First-principles data

Task: estimate the r2SCAN result for BaZr₄(AsO₄)₆ (R3̄).
Answer: nearest neighbours (As–O) 1.67 Å, nearest neighbours (Zr–O) 2.03 Å and nearest neighbours (Ba–O) 2.75 Å

Task: estimate the r2SCAN result for ScZrRuRh (F4̄3m).
Answer: nearest neighbours (Sc–Rh) 2.80 Å, nearest neighbours (Sc–Ru) 2.80 Å and nearest neighbours (Zr–Ru) 2.80 Å

Q: What does r2SCAN give for MoCrRh₄ (Amm2)?
A: The nearest neighbours (Rh–Rh) is 2.66 Å, the nearest neighbours (Cr–Rh) is 2.67 Å and the nearest neighbours (Mo–Rh) is 2.68 Å.

Q: What does r2SCAN give for Rb₄K₂Be₂O₅ (C2/m)?
A: The nearest neighbours (Be–O) is 1.57 Å, the nearest neighbours (K–O) is 2.64 Å and the nearest neighbours (Rb–O) is 2.75 Å.

Q: What does r2SCAN give for MoMnRhGe (F4̄3m)?
A: The nearest neighbours (Mn–Rh) is 2.63 Å, the nearest neighbours (Mo–Ge) is 2.63 Å and the nearest neighbours (Mo–Mn) is 2.63 Å.

Task: estimate the r2SCAN result for Sr₂In₂Al (C2/m).
Answer: nearest neighbours (In–Al) 2.84 Å and nearest neighbours (Sr–In) 3.40 Å

Q: What does r2SCAN give for Sc₃Ru₂Zn (P4/mmm)?
A: The nearest neighbours (Sc–Ru) is 2.72 Å and the nearest neighbours (Sc–Zn) is 2.91 Å.

Task: estimate the r²SCAN+rVV10 result for ordered Cs₀.₂₅Rb₀.₇₅Br (Pm3̄m).
Answer: nearest neighbours (Cs–Br) 3.48 Å and nearest neighbours (Rb–Br) 3.48 Å

Q: What does r²SCAN+rVV10 give for Rb₂NaAmBr₆ (Fm3̄m)?
A: The nearest neighbours (Na–Br) is 2.80 Å, the nearest neighbours (Am–Br) is 2.83 Å and the nearest neighbours (Rb–Br) is 3.98 Å.

Q: What does r2SCAN give for Nb2FeSi2 (Immm)?
A: The nearest neighbours (Fe–Si) is 2.27 Å and the nearest neighbours (Nb–Si) is 2.66 Å.

Task: estimate the r2SCAN result for La₃CoNi (C2/m).
Answer: nearest neighbours (La–Co) 2.61 Å, nearest neighbours (Co–Ni) 2.77 Å and nearest neighbours (La–Ni) 2.84 Å

Task: estimate the r2SCAN result for LaMoPO (P4/nmm).
Answer: nearest neighbours (La–O) 2.35 Å and nearest neighbours (Mo–P) 2.51 Å